First-principles data

F-terminated m-HfO2(-111) (18.3 F nm⁻²), surface F atom (bonded to 2 Hf; 1.1 Å below the adsorbate-free surface's top heavy atom; one of 2 alike) beside intact adsorbed SiMe3Cl, surface coverage 0.76 nm⁻² | PBEsol ΔSCF on r2SCAN+rVV10 geometries (remark: its lab check passed, but had no case like this; the surface is metastable, as it has a lower form; a bond of the surface opens) | core-level F 1s binding energy (from the vacuum level of the adsorbate-free surface, calibrated to one measured line) 692.70 eV
pristine CoSi2(111) terminated by a complete Si–Co–Si triple layer, F atom (bonded to Si of the surface; one of 3 alike) of reacted ClF3 (split into Cl (on Si) and 3 × F (on Si)), surface coverage 0.91 nm⁻² | RPBE ΔSCF on r2SCAN+rVV10 geometries (remark: its lab check passed, but had no case like this; other products may be lower) | core-level F 1s binding energy (from the Fermi level, calibrated to one measured line) 685.00 eV
amorphous Al2O3 with 7.2 OH per nm², F atom (bonded to Ti; one of 3 alike) of intact adsorbed TiF4, coverage 0.90 per nm² | PBEsol ΔSCF on r2SCAN+rVV10 geometries (remark: its lab check passed, but had no case like this; one small patch, and a learned potential made the glass; the surface is metastable, as it has a lower form; partly dissociated, with a bond stretched by over 18%; a bond of the surface opens) | core-level F 1s binding energy (from the vacuum level of the adsorbate-free surface, calibrated to one measured line) 689.19 eV
clean Si(100)-p(2×2) surface with asymmetric dimers, F atom (bonded to Si of the surface; one of 3 alike) of reacted ClF3 (split into Cl (on Si) and 3 × F (on Si)), surface coverage 0.85 nm⁻² | HSE06 ΔSCF on r2SCAN+rVV10 geometries (remark: other products may be lower) | core-level F 1s binding energy (from the vacuum level of the adsorbate-free surface, calibrated to one measured line) 690.40 eV
Si3N4 (amorphous, 4.3 NH2 + 4.3 NH per nm²), F atom (bonded to Si of the surface) of reacted NF3 (split into N2 (with N from the slab, with no bond to the surface), 2 × F (on Si) and HF (with H from the slab, with no bond to the surface)), surface coverage 0.86 nm⁻² | HSE06 ΔSCF on r2SCAN+rVV10 geometries (remark: its lab check passed, but had no case like this; one small patch, and a learned potential made the glass; the surface is metastable, as it has a lower form; other products may be lower) | core-level F 1s binding energy (from the vacuum level of the adsorbate-free surface, calibrated to one measured line) 689.93 eV
bare NiSi(010), in the setting Pnma, whose b is the shortest axis, F atom (bonded to Si of the surface; one of 2 alike) of reacted F2 (split into 2 × F (on Si)), coverage 0.89 per nm² | RPBE ΔSCF on r2SCAN+rVV10 geometries (remark: its lab check passed, but had no case like this; the thin slab distorts; the surface is metastable, as it has a lower form; other products may be lower) | core-level F 1s binding energy (from the Fermi level, calibrated to one measured line) 684.94 eV
clean NiAl(110), F atom (bonded to W, and to Al of the surface; F-W 2.18 Å, F-surface Al 1.80 Å; one of 2 alike) of intact adsorbed WF6, surface coverage 1.08 nm⁻² | r2SCAN ΔSCF on r2SCAN+rVV10 geometries (remark: its lab check passed, but had no case like this; partly dissociated, with a bond stretched by over 18%; may be in another magnetic state; at best metastable, as a reacted form is lower) | core-level F 1s binding energy (from the Fermi level, calibrated to one measured line) 684.88 eV
bare, unpassivated amorphous InGaZnO4, F atom (bonded to Zn of the surface) of intact adsorbed ClF3, surface coverage 0.86 nm⁻² | r2SCAN ΔSCF on r2SCAN+rVV10 geometries (remark: its lab check passed, but had no case like this; one small patch, and a learned potential made the glass; partly dissociated, with a bond stretched by over 18%; at best metastable, as a reacted form is lower) | core-level F 1s binding energy (from the vacuum level of the adsorbate-free surface, calibrated to one measured line) 689.76 eV
clean (001)-oriented C54 TiSi2 surface, F atom (bonded to Si, and to Ti of the surface; one of 2 alike) of intact adsorbed SiF4, surface coverage 0.64 nm⁻² | r2SCAN ΔSCF on r2SCAN+rVV10 geometries (remark: its lab check passed, but had no case like this; the thin slab distorts; the surface is metastable, as it has a lower form; a bond of the surface opens) | core-level F 1s binding energy (from the Fermi level, calibrated to one measured line) 685.82 eV
hydrogen-passivated Si0.5Ge0.5(100)-2×1 surface (one H on each dimer atom), F atom (bonded to Si of the surface; one of 2 alike) of reacted F2 (split into 2 × F (on Si)), surface coverage 0.82 nm⁻² | PBEsol ΔSCF on r2SCAN+rVV10 geometries (remark: one random arrangement of the alloy; other products may be lower) | core-level F 1s binding energy (from the vacuum level of the adsorbate-free surface, calibrated to one measured line) 690.63 eV
bare Rh(111) surface, F atom (bonded to C; one of 6 alike) of intact adsorbed hexafluoroacetylacetone (enol), surface coverage 1.01 nm⁻² | RPBE ΔSCF on r2SCAN+rVV10 geometries (remark: its lab check passed, but had no case like this) | core-level F 1s binding energy (from the Fermi level, calibrated to one measured line) 686.90 eV
Si4O5N2 on Si(001), added F atom (bonded to 1 Si at 1.58 Å; 2.9 Å into the amorphous Si4O5N2 from the interface) at a Si dangling bond (backed by two N and one O) with added F (charge 0; 2.4 Å into the amorphous Si4O5N2 from the interface) in a stack | r2SCAN ΔSCF on HSE06 geometries (remark: atoms' shifts narrowly missed their lab check; one small model of the interface) | core-level F 1s binding energy (from the valence band maximum of Si, calibrated to one measured line) 686.32 eV